clean (0001) facet of Ru, reaction C8H17S* → C8H17* + S* at a full inhibitor layer of 1-octanethiol (bound by OctSH → C8H17S* + ½ H2; 5.7 per nm²), 1.57 nm² surface unit cell by optB88-vdW//r2SCAN+rVV10 (remark: r2SCAN+rVV10 missed its lab check on layers' densities and losses) → activation barrier 0.69 eV
OH-terminated amorphous HfO2 (6.7 OH nm⁻²), tetrakis(dimethylamido)hafnium adsorbed on a full inhibitor layer of butanoic acid (bound by nPrCOOH + OH* → C4H7O2* + H2O; 5.0 per nm²), 1.19 nm² supercell, gas pressure 10 Pa by transition-state theory on ωB97M-V//r2SCAN+rVV10 (remark: not checked against measurements; one patch of a glass that a learned potential made; with estimated vibrations) → log10 of the equilibrium fractional coverage by the intact molecule, ignoring reactions (250 °C) -8.3
clean (100) facet of Cu, tetrakis(dimethylamido)hafnium adsorbed on a full inhibitor layer of butanethiol (bound by BuSH → C4H9S* + ½ H2; 5.9 per nm²), 1.01 nm² supercell, gas pressure 10 Pa by transition-state theory on optB88-vdW//r2SCAN+rVV10 (remark: not checked against measurements; with estimated vibrations) → log10 of the equilibrium fractional coverage by the intact molecule, ignoring reactions (250 °C) -7.1
OH-terminated amorphous SiO2 (4.1 OH nm⁻²), reaction O-H* + Co(iPr-amd)2 → O-Co(iPr-amd)* + HiPr-amd (Co(iPr-amd)2 = bis(N,N'-diisopropylacetamidinato)cobalt) at a full inhibitor layer of (dimethylamino)trimethylsilane (bound by SiMe3(NMe2) + H* → SiC3H9* + C2H7N; 2.8 per nm²), 1.45 nm² supercell, gas pressure 10 Pa by transition-state theory on rev-vdW-DF2//r2SCAN+rVV10 (remark: not checked against measurements; a higher saddle may lie on the way; from a constrained structure, not a true saddle; one patch of a glass that a learned potential made; the slab has a lower form; the true top may be higher; with estimated vibrations) → log10 of the net rate per site in s⁻¹, ignoring competing reactions (150 °C) -33.2, log10 of the net rate per site in s⁻¹, ignoring competing reactions (250 °C) -28.2, log10 of the net rate per site in s⁻¹, ignoring competing reactions (350 °C) -24.7
bare TiN(100), reaction Ru(EtCp)(NC4H4) → C11H12NRu* + H* (by C-H scission, on the surface's metal atoms; Ru(EtCp)(NC4H4) = (ethylcyclopentadienyl)(pyrrolyl)ruthenium) at a full inhibitor layer of acetic acid (bound by AcOH → C2H3O2* + ½ H2; 5.6 per nm²), 1.78 nm² cell, gas at 10 Pa by transition-state theory on r2SCAN+rVV10 (remark: not checked against measurements; from a constrained structure, not a true saddle; its electronic state is in doubt; the final products' energy is unknown; with estimated vibrations) → log10 of the net rate per site in s⁻¹, ignoring competing reactions (150 °C) -45.1, log10 of the net rate per site in s⁻¹, ignoring competing reactions (250 °C) -36.7, log10 of the net rate per site in s⁻¹, ignoring competing reactions (350 °C) -30.9
W(110) with a (2×1) array of threefold-coordinated O adatoms at a coverage of 0.5 ML, reaction Hf(NMe2)4 → C8H23HfN4* + H* (by C-H scission, on the surface's metal atoms; Hf(NMe2)4 = tetrakis(dimethylamido)hafnium) at a full inhibitor layer of butanethiol (bound by BuSH → C4H9S* + ½ H2; 5.3 per nm²), less one molecule per cell,, 1.70 nm² supercell, gas pressure 10 Pa by transition-state theory on r2SCAN+rVV10 (remark: not checked against measurements; a product has no bond to the surface, and might desorb; the reference layer relaxed to a lower form; with estimated vibrations) → log10 of the reverse rate constant in s⁻¹ (250 °C) 3.7